r²SCAN gives a substitutional Al impurity at the Si site in LaRh6Si3Sb (P-6m2) (1 out of 9) a density of states within about 0.4 eV of the Fermi energy of 0.389 states/eV per atom.

LDA gives a substitutional Mg impurity at the Sc site in ScRhPt2 (P4/mmm) (1 out of 8) a density of states within about 0.4 eV of the Fermi energy of 0.821 states/eV per atom.

PBEsol gives CaCo4As2 (P42/mnm) a density of states within about 0.4 eV of the Fermi energy of 1.005 states/eV per atom, a spin polarisation in the vicinity of the Fermi level of -1.47 %, a G_Hill of 87.31 GPa, an E_VRH of 222.7 GPa, a stiffness matrix element C11 of 233.6 GPa and a stiffness matrix element C12 of 123.3 GPa.

r²SCAN predicts that Ti4GeN2 (Cmcm) has a density of states within about 0.4 eV of the Fermi energy of 0.475 states/eV per atom.

BEEF-vdW gives a neutral Au vacancy in CaAuBi2 (P4/nmm) (supercell of 32 atoms) a density of states within about 0.4 eV of the Fermi energy of 0.548 states/eV per atom.

r2SCAN+rVV10 predicts that a substitutional Ag impurity at the Au site in NiAu2 (I4/mmm) (1 out of 18) has a density of states within about 0.4 eV of the Fermi energy of 1.139 states/eV per atom.

HSE06 predicts that a substitutional Bi impurity at the Sn site in Sr2Rh3Sn (R-3m) (1 out of 4) has a density of states within about 0.4 eV of the Fermi energy of 0.400 states/eV per atom.

r²SCAN gives a neutral Sc vacancy in ScHfGa6 (P4/mmm) (supercell of 32 atoms) a density of states within about 0.4 eV of the Fermi energy of 0.330 states/eV per atom.

r2SCAN+rVV10 predicts that ordered Hf0.2Ti0.8Se1.6Te0.4 (P-3m1) has a density of states within about 0.4 eV of the Fermi energy of 0.363 states/eV per atom.

PBEsol gives Zr6Fe7 (R-3m) a density of states within about 0.4 eV of the Fermi energy of 1.083 states/eV per atom, a spin polarisation in the vicinity of the Fermi level of -8.01 %, a G_Hill of 49.93 GPa, an E_VRH of 133.7 GPa, a stiffness matrix element C11 of 205.5 GPa and a stiffness matrix element C12 of 102.3 GPa.

LDA gives ordered Y4Ge2.5Sn0.5 (I-4) a density of states within about 0.4 eV of the Fermi energy of 0.449 states/eV per atom.

r²SCAN gives a neutral Al-on-Y antisite (next to 1 Al and 7 Zn) in Y6Zn5Al (Cmmm) (36-atom cell) a density of states within about 0.4 eV of the Fermi energy of 0.671 states/eV per atom.